PET-OMat-S (machine-learned potential) predicts that CaPd2P2 (space group P4/mmm) has a formation energy from the elements of -0.84 eV atom⁻¹.

LAK gives hexagonal ordered In0.5Al0.5O (space group P63/mmc, hexagonal) a formation energy from the elements of -2.43 eV atom⁻¹.

SevenNet-l3i5 (machine-learned potential) gives Mg6InSn (space group P4/mmm) a formation energy from the elements of -0.10 eV atom⁻¹.

DFT (r2SCAN) gives monoclinic Ba3SrCa2F6 (space group C2/m, monoclinic) a formation energy from the elements of -3.11 eV atom⁻¹.

SCAN gives WCu2Ni (space group I4/mmm) (remark: doubtful: it includes the strain energy of another functional's geometry) a formation energy from the elements of 0.38 eV atom⁻¹.

vdW-DF2 predicts that cubic ordered FrCl0.25Br0.75 (space group Pm-3m, cubic) has a formation energy from the elements of -2.01 eV atom⁻¹.

DFT (LDA) gives tetragonal TiPtO4 (space group I41md, tetragonal) (remark: doubtful: it includes the strain energy of another functional's geometry) a formation energy from the elements of -2.15 eV atom⁻¹.

vdW-DF3-opt1 predicts that trigonal PdAg2I6 (space group P-31m, trigonal) has a formation energy from the elements of -0.43 eV atom⁻¹.

DFT (r2SCAN) predicts that Hf2Au3Zn (space group P4mm) has a formation energy from the elements of -0.40 eV atom⁻¹.

DFT (LDA) gives rhombohedral Sc2Co3Pt (space group R-3m, rhombohedral) (remark: doubtful: it includes the strain energy of another functional's geometry) a formation energy from the elements of -0.56 eV atom⁻¹.

DFT (r2SCAN) gives triclinic NaLi5Cl3Br3 (space group P1, triclinic) a formation energy from the elements of -1.93 eV atom⁻¹.

hybrid DFT (HSE06) gives cubic LuZr3N4 (space group Pm-3m, cubic) (remark: doubtful: it includes the strain energy of another functional's geometry) a formation energy from the elements of -1.90 eV atom⁻¹.

DFT (LDA) predicts that monoclinic K6F4BrCl (space group C2/m, monoclinic) (remark: doubtful: it includes the strain energy of another functional's geometry) has a formation energy from the elements of -2.58 eV atom⁻¹.

vdW-DF-cx predicts that orthorhombic Ir2GeSb (space group Pmc21, orthorhombic) (remark: doubtful: it includes the strain energy of another functional's geometry) has a formation energy from the elements of -0.12 eV atom⁻¹.

SCAN+rVV10 predicts that monoclinic CoGe2I6 (space group C2/m, monoclinic) (remark: doubtful: it includes the strain energy of another functional's geometry) has a formation energy from the elements of -0.50 eV atom⁻¹.

DFT (PBEsol) gives Re5Ga (space group Cmmm) a formation energy from the elements of 0.17 eV atom⁻¹.

hybrid DFT (HSE06) gives BaB2SiS6 (space group P1) (remark: doubtful: it includes the strain energy of another functional's geometry) a formation energy from the elements of -0.99 eV atom⁻¹.

MACE-MPA-0+D3(BJ) (machine-learned potential) gives Lu2TaNbO8 (space group P2) a formation energy from the elements of -3.44 eV atom⁻¹.

hybrid DFT (HSE06) gives orthorhombic selenium dioxide (space group Ima2, orthorhombic) (remark: doubtful: it includes the strain energy of another functional's geometry) a formation energy from the elements of -0.54 eV atom⁻¹. As measured, SeO2 (P42/mbc) has a formation enthalpy of -56.4 kcal/mol (298 K).

BLYP gives tetragonal YZrZnCd (space group I4/mmm, tetragonal) a formation energy from the elements of -0.21 eV atom⁻¹.

rMS-RPBEl predicts that Al3BN2P2 (space group P3m1) has a formation energy from the elements of -0.62 eV atom⁻¹.

AM05 gives WC-type ZrSe (space group P-6m2) a formation energy from the elements of -1.45 eV atom⁻¹.

DFT (r2SCAN) predicts that MgTiIrPt (space group I-4m2) has a formation energy from the elements of -0.89 eV atom⁻¹.

MACE-MPA-0 (machine-learned potential) predicts that monoclinic ordered LiGa0.5Al0.5SeS (space group C2, monoclinic) has a formation energy from the elements of -1.06 eV atom⁻¹.

revTPSS predicts that cubic PtPdAl2 (space group Fm-3m, cubic) has a formation energy from the elements of -0.93 eV atom⁻¹.

DFT (PBEsol) gives In2AlP2As (space group Cm) a formation energy from the elements of -0.31 eV atom⁻¹.

mBEEF gives rhombohedral CaMgS2 (space group R-3m, rhombohedral) a formation energy from the elements of -1.97 eV atom⁻¹.

DFT (LDA) predicts that tetragonal CdPt5As (space group P4/mmm, tetragonal) has a formation energy from the elements of -0.18 eV atom⁻¹.

RPA@r²SCAN gives h-MgO (space group P63/mmc) a formation energy from the elements of -3.00 eV atom⁻¹. Experiment gives MgO (Fm-3m) a formation enthalpy of -601.6 kJ/mol.

hybrid DFT (HSE06) predicts that tetragonal V3Te2 (space group I4/mmm, tetragonal) (remark: doubtful: it includes the strain energy of another functional's geometry) has a formation energy from the elements of -0.28 eV atom⁻¹.

rev-vdW-DF2 gives monoclinic HfZrTiSeS5 (space group Cm, monoclinic) (remark: doubtful: it includes the strain energy of another functional's geometry) a formation energy from the elements of -1.61 eV atom⁻¹.

DFT (PBEsol) gives CaMgPd2Zn (space group I-4m2) a formation energy from the elements of -0.53 eV atom⁻¹.